Computed values

Calculations on Lu on Ga's site in Lu3Ga5O12 [Ia-3d] (site 16a at 0 0 0, in the growth that favours it most) with r2SCAN with HSE06 band edges (remark: further charges may be stable) yield a defect formation energy ΔH_D,q (q = 0, E_F = E_V) of 0.69 eV. Calculations on Al on In's site in In7AlAs8 [F-43m] (site 4a at 0 0 0, in the growth that favours it most) with r2SCAN+rVV10 with HSE06 band edges yield a defect formation energy ΔH_D,q (q = 0, E_F = E_V) of -0.04 eV. With r2SCAN, we obtain for double perovskite La₂NiRuO₆ a distance to the convex hull of 0.0 meV per atom, a cohesive energy of 6.10 eV per atom and a density of 7.23 g/cm3. With r2SCAN, we obtain for a neutral Ba vacancy in BaPbSi₂O₆ [Cmcm, no. 63] (Ba-rich) a change in net magnetic moment of 2 Bohr magnetons. With r2SCAN+rVV10, we obtain for the (10-14) face of Bi2Te3-type indium(III) telluride (In termination above Te) an isotropic surface stress f (tensile positive) of -0.4 N/m. With HSE06, we obtain for an In dopant on a Cd site in magnesium cadmium selenide MgCdSe₂ [P-4m2, no. 115] (remark: further charges may be stable) a (+1/0) CTL above the VBM of 2.46 eV and a (+1/0) CTL below the CBM of 0.04 eV. In experiments on SiC (phase not stated), the ionisation energy is 6.5 eV (approximate value). With r2SCAN, we obtain for the (10-10) face of silicon carbide [P6₃mc, no. 186] (SiC (out of Si₅C₅) termination above Si₄C₄ (out of Si₅C₅) and Si₆C₆, from the bulk band edges) an E_vac − E_VBM of 5.88 eV. Calculations on the (10-1) surface of LaAu3Ge [Cm] (ending in Au over 2 Au and, on the other side, ending in Ge over La) with r2SCAN yield an avg. surface energy γ_s of 0.79 J m⁻² and a half the trace of the mean surface stress tensor (tensile positive) of 1.0 N/m. Calculations on a N dopant on an O site in strontium gallium tantalum oxide SrGaTaO₅ [C2/c, no. 15] (8f site at (0.1, 0.2, 0.6)) with HSE06 yield a (+3/+2) CTL above the VBM of 1.25 eV, a (+3/+2) CTL below the CBM of 3.97 eV, a (0/-1) CTL above the VBM of 1.97 eV and a (0/-1) CTL below the CBM of 3.25 eV. Calculations on a Co dopant on a Sc site in rhombohedral copper scandium oxide (Δμ at the growth limit of lowest defect ΔH_f) with r2SCAN with HSE06 band edges yield a formation energy (E_F = E_g/2) of 0.17 eV. Calculations on a La dopant on a Ba site in BaMgAsF [P4/nmm, no. 129] with r2SCAN with HSE06 band edges (remark: further charges may be stable) yield a no. of unpaired e⁻ (charge +1) of 0.00 and a no. of unpaired e⁻ (charge 0) of 1. Calculations on a configurationally random alloy of (Sr₀.₂₅Ca₀.₇₅)₂SiO₄ [P2₁/c, no. 14] with r2SCAN yield a cell volume per atom of 12.7 Å³ per atom.